Calculated properties

PBEsol (partly with r2SCAN force constants) + T-matrix and Boltzmann transport predicts that an Al dopant on a Zn site (Al(Zn)) in zinc-blende ZnSe (charge state +1, free-carrier scattering neglected, defect concentration 1 × 10²⁰ cm⁻³, T = 300 K, RTA) (remark: the same calculation in r2SCAN missed its lab check on dopants that give free carriers; the defect's scattering is probably a little low) has a phonon frequency (below which 50% of the heat is carried) of 1.2 THz and a phonon mean free path (below which 50% of the heat is carried) of 200 nm.
DD-r2SCAN gives an Y–Ti defect pair (Y(Hf)–Ti(Hf)) in baddeleyite-type HfO2 (most stable configuration of each charge state) (remark: the pair may not be bound; the supercell may bias an open shell's anisotropy; not checked against measurements) a lowest principal value of the elastic dipole (positive if it expands the crystal) (charge -3, Fermi level at the valence band top) of 11.6 eV, a middle principal value of the elastic dipole (positive if it expands the crystal) (charge -3, Fermi level at the valence band top) of 12.3 eV and a highest principal value of the elastic dipole (positive if it expands the crystal) (charge -3, Fermi level at the valence band top) of 26.8 eV.
r2SCAN+rVV10 predicts that a metal–ferroelectric–metal stack (P4mm KNbO3 (001) film, RuAl (001) electrodes with Ru termination, short-circuited) (N = 16 cation planes, terminations NbO2 (bottom) and KO (top), RuAl electrodes, CsCl structure, in-plane lattice set by the film, sharp interfaces, single domain, P away from the top interface) (remark: not checked against measurements; the electrode is strained by up to 5.8%; sensitive to the k-mesh; carriers spilled into the film in r2SCAN+rVV10, so barriers and fields reflect a pinned band edge, not the interface) has an out-of-plane electric field in the film (negative if it opposes the polarization) of -1.7 MV/cm.
HSE06 predicts that a Sc dopant on a Si site (Sc(Si)) in 4H-SiC (4H polytype, charge 0, spin 1/2, on the quasi-cubic site of Si, about Cs symmetry, nucleus: Sc with 4 C at 2.10 to 2.16 Å, part of the defect, 2.16 Å from the atom with the most spin) has a net spin on the atom (in its Voronoi cell) of 0.101 electrons, a net s spin on the atom (in its PAW sphere) of 0.002 electrons, a net p spin on the atom (in its PAW sphere) of 0.031 electrons and a net d spin on the atom (in its PAW sphere) of 0.102 electrons.
HSE06 on r2SCAN geometries gives an extra Fe atom in FSG dielectric (SiOF) (7% F) (most stable site in each amorphous cell, cell-averaged) (remark: not checked against measurements; the glass is a bond-switching model; inside a band) a transition level above valence band (+3/+2) of -1.10 eV.
r2SCAN+rVV10 predicts that structurally rearranged amorphous SiO2 carrying free OH groups after adsorbing 0.7 HF molecules per square nanometer (1.45 nm^2 surface supercell) (remark: a rebuilt layer, which a real surface needn't reach; one patch of a glass that a learned potential made) has a highest occupied level of the slab's upper half (relative to vacuum) of -8.51 eV and a lowest unoccupied level of the slab's upper half (relative to vacuum) of -2.06 eV.
G0W0@ωB97X-D3(BJ)//ωB97X-D3(BJ) gives gaseous Fe(CO)2(NO)2 (name: dicarbonyldinitrosyliron) (remark: not checked against measurements; spin-contaminated) a binding energy of occupied level 1 (counted from the highest, with levels of like energy grouped) of 8.2 eV, a binding energy of occupied level 2 (counted from the highest, with levels of like energy grouped) of 8.6 eV, a binding energy of occupied level 3 (counted from the highest, with levels of like energy grouped) of 8.7 eV, a binding energy of occupied level 4 (counted from the highest, with levels of like energy grouped) of 8.9 eV, a binding energy of occupied level 5 (counted from the highest, with levels of like energy grouped) of 9.3 eV and a binding energy of occupied level 6 (counted from the highest, with levels of like energy grouped) of 9.3 eV.
transition-state theory on r2SCAN+rVV10 with PBEsol's prefactor predicts that a single Mo adatom on Ti(0001) under 3% of biaxial tension (remark: not checked against measurements; the search for paths was incomplete; functionals disagree on its spin) has a rate per path of hopping in the easiest direction (25 °C) of 3.4e+10 s⁻¹ and a rate per path of hopping in the easiest direction (100 °C) of 7.5e+10 s⁻¹.
HISS + one-dimensional multiphonon theory with HSE06 coupling gives an Al-on-N antisite (Al(N)) in w-AlN (total magnetic moment 3 μB for q = +1 and 2 μB for q = 0) (remark: the carrier changes its orbital on the way; from an extrapolated curve; other routes probably dominate; such values missed their lab check badly, and real capture can be far faster) a direct multiphonon capture cross-section at 300 K (electron capture at charge +1) of 1e-20 cm².
r2SCAN+rVV10 gives a single N atom on free-standing monolayer 1H-MoS2 with O substituting one S in the top layer (remark: barely checked against measurements; bonds of the sheet break open) an energy relative to ½ N2 (at its deepest site) of 3.51 eV and an energy relative to an adatom on the pristine sheet (at its deepest site) of -0.15 eV.
G0W0@ωB97X-D3(BJ)//ωB97X-D3(BJ) gives gaseous NbO(OH)2 (name: dihydroxooxoniobium) (remark: not checked against measurements) a binding energy of occupied level 7 (counted from the highest, with levels of like energy grouped) of 17.3 eV, a binding energy of occupied level 8 (counted from the highest, with levels of like energy grouped) of 26.9 eV and a binding energy of occupied level 9 (counted from the highest, with levels of like energy grouped) of 30.6 eV.
r2SCAN on HSE06 geometries gives Rh on Ga's site in InGaZnO4 (space group P2/m) (Ga and Zn ordered in rows, charge -1, spin 1/2, about Cs symmetry, nucleus: O with 2 Ga at 1.87 to 2.15 Å and 2 Zn at 1.99 Å, 3.67 Å from the atom with the most spin) (remark: in a test radical the isotropic part was over 25% off the all-electron value) an isotropic ¹⁷O hyperfine coupling a of -10.7 MHz and an axial ¹⁷O hyperfine coupling b (A∥ = a + 2b) of -1.36 MHz.
r2SCAN+rVV10 gives the short-circuited TiN(111)/Pca2_1-HfO2(001)/TiN(111) heterostructure with each electrode terminated by its Ti plane (8 cation planes thick, rock-salt TiN strained to fit the film, abrupt single-domain model, polarization counted from cubic fluorite, with 1 O added for each outermost cation at its top interface, polarized away from the top interface, planes counted from the interface that the polarization points away from) (remark: not checked against measurements) a mean cation Bader charge in cation plane 1 of 2.62 e, a mean cation Bader charge in cation plane 2 of 2.65 e, a mean cation Bader charge in cation plane 3 of 2.66 e, a mean cation Bader charge in cation plane 4 of 2.66 e, a mean cation Bader charge in cation plane 5 of 2.66 e and a mean cation Bader charge in cation plane 6 of 2.65 e.
TASK predicts that interstitial H near the interface of amorphous Al2O3 on SnO(001) (0.0 Å into the SnO layer from interface 1, coordination 1 O (q = +1) and 1 Sn (q = -1)) (remark: one site in one model; includes a wider rearrangement of the stack; the H stays a proton, with its electrons on the stack's own atoms; the same calculation in HSE06 missed its lab check) has an effective correlation energy U (charge 0) of -0.68 eV.
HSE06 ΔSCF on r2SCAN+rVV10 geometries gives a C atom (in C4H10AlO; bonded to 3 H and C; one of 2 alike) of the adsorbed product of the step AlMe2(OiPr) → AlMe(OiPr)* + Me* on beta-Si3N4 (0001) (clean surface) (surface coverage 0.67 nm⁻²) (remark: its lab check passed, but had no case like this; the surface is metastable, as it has a lower form; the product may have lower forms) a core-level C 1s binding energy (from the vacuum level of the adsorbate-free surface, calibrated to one measured line) of 290.62 eV.
r2SCAN gives a Zn atom (bonded to 4 O; 3.06 Å from the defect) at an O vacancy with one H 2.2 Å away (charge -1; as H on metal; the missing O was bonded to 1 Ga and 3 Zn; the metals nearest to the vacant site are Zn at 1.5 Å, Zn at 1.9 Å, Zn at 2.1 Å, Ga at 2.3 Å and Ga at 3.4 Å) in amorphous gallium zinc oxide with an atomic Ga:Zn ratio of 1:1 (remark: not checked against measurements; a learned potential made the glass; the structure isn't a minimum in HSE06; metals trap two of the electrons; without the cell's charged background, about 0.2 eV higher per unit of positive charge; with the core hole its sign may differ) an initial-state Zn 1s binding-energy shift (relative to its element's mean in the defect-free film) of 0.31 eV and an initial-state Zn 1s binding-energy shift (relative to the same atom without the defect) of 0.32 eV.
r2SCAN ΔSCF gives an O atom (neighbours Ga at 1.83 Å (which has 4 O), Ga at 1.88 Å (5 O), Ga at 2.03 Å (5 O)) in non-crystalline Ga2O3 (pristine, quenched model 5) (remark: not checked against measurements; a learned potential made the glass) a core-level O 1s binding-energy shift (relative to its element's mean in the defect-free film) of -0.22 eV.
transition-state theory with Eckart tunneling on PW6B95-D3(BJ)//ωB97X-D3(BJ) gives the protonolysis reaction MoO2Cl2(g) + CH3SH(g) → MoO2(CH3S)Cl(g) + HCl(g) (remark: the same calculation in ωB97M-V missed its lab check on rates) a log10 of the rate constant in cm³ molecule⁻¹ s⁻¹ (100 °C, high-pressure limit) of -22.3, a log10 of the rate constant in cm³ molecule⁻¹ s⁻¹ (200 °C, high-pressure limit) of -20.7, a log10 of the rate constant in cm³ molecule⁻¹ s⁻¹ (300 °C, high-pressure limit) of -19.5 and a log10 of the rate constant in cm³ molecule⁻¹ s⁻¹ (400 °C, high-pressure limit) of -18.7.
HSE06 on r2SCAN geometries predicts that an In atom (bonded to 5 O; 3.64 Å from the defect) at an O vacancy holding two H (charge +2; as one H on metal and a hydroxyl; the missing O was bonded to 2 In and 2 Zn; nearest metals Zn at 2.2 Å, In at 2.2 Å, Zn at 2.3 Å, In at 2.6 Å and In at 2.9 Å) in amorphous indium zinc oxide with an atomic In:Zn ratio of 2:1 (remark: such values missed their lab check, which had only other elements; a learned potential made the glass; includes a lasting rearrangement of the glass) has a quadrupole coupling C_Q of ¹¹⁵In of -251 MHz.
r2SCAN+rVV10 predicts that initially bare tetragonal SrTiO3(001), SrO-ended, after adsorbing 7.4 HF per nm² (1.21 nm² cell) (remark: a rebuilt layer, which a real surface needn't reach) has a shift of the vacuum level from the unmodified surface (against the potential deep in the slab) of 2.58 eV.
transition-state theory with Eckart tunneling on PBE0-D3(BJ)//ωB97X-D3(BJ) gives the gas-phase protolysis Ta(OH)3Cl2 + H2O → Ta(OH)4Cl + HCl (remark: the same calculation in ωB97M-V missed its lab check on rates) a log10 of the rate constant in cm³ molecule⁻¹ s⁻¹ (100 °C, high-pressure limit) of -14.6, a log10 of the rate constant in cm³ molecule⁻¹ s⁻¹ (200 °C, high-pressure limit) of -14.3, a log10 of the rate constant in cm³ molecule⁻¹ s⁻¹ (300 °C, high-pressure limit) of -14.1 and a log10 of the rate constant in cm³ molecule⁻¹ s⁻¹ (400 °C, high-pressure limit) of -14.0.
ωB97X-D3(BJ) gives the protonolysis reaction MoOCl3(g) + N2H4(g) → MoO(NH2NH)Cl2(g) + HCl(g) a Mo-Cl distance (reacting bond in the first reactant) of 2.24 Å, a Mo-Cl Mayer bond order (reacting bond in the first reactant) of 1.09, a Hirshfeld charge on the Mo in the first reactant of 0.76 e, a H-N distance (reacting bond in the second reactant) of 1.02 Å and a H-N Mayer bond order (reacting bond in the second reactant) of 0.99.
rev-vdW-DF2 gives the reaction RhCp(CO)* → Rh(Cp)* + CO* on Rh(100) (remark: this method puts whole depositions too far uphill; a ligand is bound by another atom than usual; an adsorbate's ring lies on the surface, and has nearly left its metal) a reaction energy (each species adsorbed separately) of 0.03 eV.
transition-state theory with Eckart tunneling on ωB97M-V//ωB97X-D3(BJ) predicts that the gas-phase abstraction Cu(P(CH3)3)(acac) + OH → Cu(CH3C(O)CHC(CH2)O)(P(CH3)3) + H2O (acac: acetylacetonate) (remark: not checked against measurements) has a log10 of the rate constant in cm³ molecule⁻¹ s⁻¹ (100 °C, high-pressure limit) of -12.7, a log10 of the rate constant in cm³ molecule⁻¹ s⁻¹ (200 °C, high-pressure limit) of -12.7, a log10 of the rate constant in cm³ molecule⁻¹ s⁻¹ (300 °C, high-pressure limit) of -12.8 and a log10 of the rate constant in cm³ molecule⁻¹ s⁻¹ (400 °C, high-pressure limit) of -12.8.